Simulation summary

When BaIrSn3 (I4mm) is calculated with DFT (r2SCAN), the formation energy is -0.6 eV/atom.
When SnTi₃Mn₂O₁₂ (P2₁, no. 4) is calculated with r²SCAN+U, the formation energy is -2.6 eV/atom.
We ran DFT (r2SCAN) on Be₂NaBO₄ (I-42m, no. 121) and found that its formation energy is -2.5 eV/atom.
When Zn12As7Te2 (C2/m) is calculated with DFT (PBEsol), the formation energy is -0.1 eV/atom.
We ran vdW-DF-cx on Ga₄TeSe₃ (P3m1, no. 156) and found that its formation energy is -0.5 eV/atom.
When Bf-TiB is calculated with DFT (r2SCAN), the formation energy is -0.9 eV/atom. In experiments on TiB (Pnma), the formation enthalpy is -160 kJ/mol, or -0.829 eV/atom (298 K).
When Sn₃Sc₁₄N₁₃ (R-3m, no. 166) is calculated with r²SCAN+rVV10, the formation energy is -2.0 eV/atom.
We ran HSEsol on Ba3MgGeAs4 (C2) and found that its formation energy is -1.0 eV/atom.
When AlW₂V₂C₃ (P6₃/mmc, no. 194) is calculated with DFT (r2SCAN), the formation energy is -0.3 eV/atom.
We ran r²SCAN+rVV10 on AgPaO3 (R-3c) and found that its formation energy is -2.7 eV/atom.
When BaKRbSiTe₄ (I222, no. 23) is calculated with r²SCAN+rVV10, the formation energy is -1.1 eV/atom.
We ran DFT (r2SCAN) on Lu7BiO12 (C2/c) and found that its formation energy is -3.5 eV/atom.